Simulation summary

Ni (Fm-3m), B step (close-packed, with a triangular microfacet) on the (111) surface, unreconstructed, one layer high, from the vicinal (221) surface with terraces 7.1 Å wide / r²SCAN+rVV10 on rescaled PBEsol geometries (remark: this method missed its lab check) / step energy per repeat unit along the edge 421 meV / step line energy 171.6 meV/Å